When a Si vacancy with added H near the interface of SiO2 on Si0.75Ge0.25(001) strained to Si (3.5 Å into the Si0.75Ge0.25 from interface 1) is calculated with TASK (remark: one site in one model; shallow levels aren't counted; a nearby site is lower; the defect moves or rebonds away from this site), the stable charge with the Fermi level at the VBM of Si0.75Ge0.25 is 0.00 e and the stable charge with the Fermi level at the CBM of Si0.75Ge0.25 is -1 e.